Simulation summary

[r2SCAN] CaMnCl6, nanosheet: electron affinity = 6.25 eV
[r2SCAN] InAlSe2 (Cc), (010) surface, 8.7 Å film: electron affinity = 3.20 eV